Simulation summary

Crystal; Case; Theory; Remark; Result
bare Ru(0001) surface; "surface Ru atom (bonded to 9 Ru, and to Si of the adsorbate; level with the adsorbate-free surface's top heavy atom; one of 2 alike) beside intact adsorbed SiCl2, adsorbed at an areal density of 0.99/nm²"; PBEsol ΔSCF on r²SCAN+rVV10 geometries; "its lab check passed, but had no case like this; at best metastable, as a reacted form is lower"; "Ru 3d5/2 core-level binding energy (CLBE, Fermi-level reference, aligned to one measured peak) 279.58 eV; Ru 3d5/2 binding energy shift relative to the substrate peak -0.41 eV"
clean RuAl(110) slab; "surface Ru atom (bonded to 6 Al and 4 Ru, and to Cl of the adsorbate; level with the adsorbate-free surface's top heavy atom) beside intact adsorbed WOCl4, adsorbed at an areal density of 1.00/nm²"; r²SCAN ΔSCF on r²SCAN+rVV10 geometries; "its lab check passed, but had no case like this; its calibration, in a metal, may not carry over; at best metastable, as a reacted form is lower"; Ru 3d5/2 core-level binding energy (CLBE, Fermi-level reference, aligned to one measured peak) 278.55 eV